DFT results

## NaBaZrNbO₆ in F-43m, No. 216, in the NaSrZrNbO₆ lattice
revPBE results
calculated direct band gap: 2.471 eV

## Ba₂STe in R-3m, No. 166, -1.5% biaxial strain parallel to (0001)
PBEsol results
calculated direct band gap: 1.645 eV